DFT results

formula & space group & system & theory & remark & result & measured \\
\hline
GaAl$_{3}$P$_{3}$N & Pmm2 & - & PET-OMAD-S (machine-learned potential) & - & Debye temperature from elastic wave velocities 512.7 K & - \\
antimonselite (Sb$_{2}$Se$_{3}$) & - & (100) in-plane biaxial strain of -3% & HSE06+D3 & - & calculated minimum direct band gap 1.337 eV; elastic strain energy 11.31 meV/atom; ⟨σ$_{∥}$⟩ (tension positive) -2.152 GPa & unstrained Sb2Se3 (Pnma): smallest direct gap 1.22 eV \\
Ag8Al & I4/mmm & -1.5% biaxial strain in the (110) plane & EAM (force field) & - & elastic strain energy 2.086 meV/atom; ⟨σ$_{∥}$⟩ (tension positive) -1.368 GPa & - \\
NbRuCo$_{2}$ & P4/mmm & +1.5% [001]/[110] shear strain & r2SCAN meta-GGA & - & average nearest-neighbor distance 2.604 Å; minimum distance from Ru to its nearest neighbors 2.604 Å; longest Ru–neighbour distance in the first coordination sphere 2.632 Å & - \\
Sb2Se2Te & R3m & -1.2% uniaxial strain along [1-100] & rVV10 & - & calculated band gap E$_{g}$ 0.28 eV & - \\
BaAu$_{2}$O$_{4}$ & I4$_{1}$/a & under uniaxial strain of -1.2% in the [001] direction & HSE06 hybrid DFT & - & calculated minimum direct band gap 3.198 eV & - \\
HfZrO4 & I-4m2 & at 5 GPa & DFT (PBEsol) & - & lowest zone-centre optic mode frequency (negative when imaginary) 119.0 cm-1; κ$_{l}$,avg (300 K) 10.93 W/mK; basal-plane (⊥ c) lattice thermal conductivity at T = 300 K 13.82 W/mK; lattice thermal conductivity in the c direction at 300 K 5.145 W/mK; orientation-averaged phonon thermal conductivity at 300 K for isotopically pure material 10.98 W/mK & - \\
SrMgLa$_{2}$ & Fm$\bar{3}$m & - & optB88-vdW & - & formation energy 0.09 eV atom⁻¹ & - \\
NaTlCdSe$_{2}$ & C2/m & at the lattice parameters of NaTlCdTe$_{2}$ & DFT (PBEsol) & doubtful & direction-averaged optical dielectric constant 6.778; directionally averaged long-wavelength refractive index 2.603 & - \\
Cs$_{2}$Mg$_{2}$PSb & P4mm & - & r2SCAN meta-GGA & - & formation energy -0.73 eV atom⁻¹ & - \\
Sc$_{3}$ZrO & Pm$\bar{3}$m & - & DFT (PBEsol) & - & volume per atom 17.8 Å³/atom & - \\
Al$_{4}$NP$_{2}$As & Pmm2 & - & AFQMC & - & cohesive energy 4.363 eV atom⁻¹ & - \\